Calculated properties

r2SCAN+rVV10//rev-vdW-DF2 predicts that Si(CH3)3(OC(CH3)(CHC(CH3)(O))) adsorbed on Pt(111) (remark: the same calculation in rev-vdW-DF2 missed its lab check on binding energies) has a harmonic free energy of adsorption at 10 Pa (200 °C) of -0.75 eV, a harmonic free energy of adsorption at 10 Pa (300 °C) of -0.42 eV and a harmonic free energy of adsorption at 10 Pa (400 °C) of -0.09 eV.